{"compound": "tetragonal Al2NiRu2", "space_group": "I4mm, #107", "method": "v2-sregTM", "average DOS within approximately ±0.2 eV of the Fermi level [states/eV per atom]": 1.035}
{"compound": "orthorhombic GeSc2S2Te2", "space_group": "Imm2, #44", "system": "uniaxially strained by -0.75% along [010]", "method": "GGA-PBEsol", "V/N [Å³ per atom]": 23.9}
{"compound": "rhombohedral AsSb2Se4", "space_group": "R-3m, #166", "system": "lattice fixed to that of AsSb2Te4", "method": "HSE", "theoretical energy gap [eV]": 0.00}
{"compound": "trigonal SnGe2SeTe2", "space_group": "P-3m1, #164", "method": "DFT-LDA", "remark": "doubtful: it includes the strain energy of another functional's geometry", "E_form [eV per atom]": -0.17}